Simulation summary

formula, space group, method, lowest Γ-point phonon frequency excluding acoustic modes (imaginary reported as negative) [cm⁻¹]
ZnRb2F6, Fm-3m, PET-MAD-S 1.6 (machine-learned potential), 86.65
VGe2 (vanadium digermanide), I4/mmm, r²SCAN, 166.4
Nb4B2SnTe, P-6m2, PBEsol, 88.91
Cu5Co, Cmmm, PET-OMat-S (machine-learned potential), 151.1